Computed values

* SmCu3Fe4O12 (space group Im-3): r2SCAN+U energy of formation -1.6 eV/atom
* Cu2O(SeO4) (space group P41212): r2SCAN+U+rVV10 energy of formation -0.7 eV/atom
* TlRb₇Ge₇SiTe₁₂ (space group #1): r2SCAN+rVV10 energy of formation -0.5 eV/atom
* SbTe2 (space group C2/m), no spin: r2SCAN+rVV10 energy of formation -0.1 eV/atom